| compound | system | method | remark | result |
|---|---|---|---|---|
| loss of one H atom from adsorbed CH₂CHO to the Mo(110) surface, leaving CH₂CO* and H* | - | harmonic transition-state theory on rev-vdW-DF2 | this method missed its lab check on barriers | log₁₀ of the forward rate constant kf (s⁻¹) at 200 °C 8.3; log₁₀ of the forward rate constant kf (s⁻¹) at 300 °C 9.1; log₁₀ of the forward rate constant kf (s⁻¹) at 400 °C 9.8; log10 of the reverse rate constant in s⁻¹ at 300 °C, per site at unit coverages 5.7 |
| CHCHCHCH* + O* → CHCHCHC* + OH* step on the (0001) surface of Ru | - | harmonic transition-state theory on optB88-vdW//rev-vdW-DF2 | the same calculation in rev-vdW-DF2 missed its lab check on barriers | 200 °C forward rate constant per site at unit coverages, log10(k/s⁻¹) -1.7; 300 °C forward rate constant per site at unit coverages, log10(k/s⁻¹) 1.0; 400 °C forward rate constant per site at unit coverages, log10(k/s⁻¹) 2.8; log10 of the reverse rate constant in s⁻¹ at 300 °C, per site at unit coverages 3.7 |
| CH₃OH* dissociation to CH₃O* + H* on CH₂CHCH₂/Rh(111) with 3.0 CH₂CHCH₂ species/nm² | supercell area of 1.01 nm² | harmonic transition-state theory on RPBE//rev-vdW-DF2 | the reactant is unbound in this method, so this means little | log₁₀ of the forward rate constant kf (s⁻¹) at 200 °C 2.8; log₁₀ of the forward rate constant kf (s⁻¹) at 300 °C 4.3; log₁₀ of the forward rate constant kf (s⁻¹) at 400 °C 5.3 |